DFT results

r2SCAN gives ScTiAu<sub>2</sub> (Pmm2) (1 + 1 superlattice) (remark: doubtful) a volume of 18.3 Å3/atom.
r2SCAN gives Mo3MnSn2C2 (P3m1) a magnetic moment per atom of 0.19 μ_B/atom.
HSE06 predicts that Ag<sub>3</sub>Pt (Pm-3m) has a computed bandgap energy of 0.00 eV.
r2SCAN predicts that Y<sub>2</sub>Pt<sub>4</sub>PbGe (P-6m2) (2 + 2 superlattice) has a volume of 19.9 Å3/atom.
PBEsol predicts that Mn<sub>2</sub>C (I4/mcm) has a volume of 8.3 Å3/atom.
PBEsol predicts that WRh<sub>2</sub> (Cmcm) has an average DOS within approximately ±0.4 eV of the Fermi level of 0.717 states/eV per atom.
v2-sregTM predicts that rutile CuF<sub>2</sub> (P4<sub>2</sub>/mnm) has a magnetic moment per atom of 0.33 μ_B/atom.
revTPSS gives CaLiGa3 (I-4m2) an average DOS within approximately ±0.4 eV of the Fermi level of 0.353 states/eV per atom.
r2SCAN predicts that Fe<sub>3</sub>CuBi<sub>4</sub>Te<sub>4</sub> (Pm) (remark: not the ground state) has a volume of 31.4 Å3/atom.
PET-OMAD-S (machine-learned potential) predicts that BaPb<sub>2</sub> (P-3m1) has a Hill shear modulus of 13.72 GPa, a Young's modulus (Voigt–Reuss–Hill average) of 35.62 GPa, a stiffness matrix element C11 of 53.12 GPa, a stiffness matrix element C12 of 22.80 GPa, a stiffness matrix element C13 of 20.46 GPa and a stiffness matrix element C33 of 36.54 GPa.
HSE06 predicts that CsAuCl4 (C2/c) has a formation energy from the elements of -1.02 eV/atom.
r²SCAN+D3(BJ) gives TiSeHBr (R3m) a directionally averaged hole effective mass (harmonic mean) of 0.952 m_0.